r2SCAN meta-GGA run on InGaZnO4 (amorphous), O atom (neighbours Zn at 1.89 Å (which has 4 O), Ga at 1.97 Å (4 O), In at 2.37 Å (6 O), In at 2.37 Å (6 O); 1.89 Å from the defect) at an O vacancy (charge 0; the missing O was bonded to 1 In and 2 Ga; nearest metals Ga at 1.6 Å, Ga at 1.8 Å, In at 2.3 Å, Zn at 2.9 Å and Zn at 3.0 Å) (remark: not checked against measurements; a learned potential made the glass; with the core hole its sign may differ) finished: ΔE_B(O 1s, initial state) with respect to the pristine-film O average = 0.12 eV, initial-state ΔBE(O 1s) vs. the same atom without the defect = 0.85 eV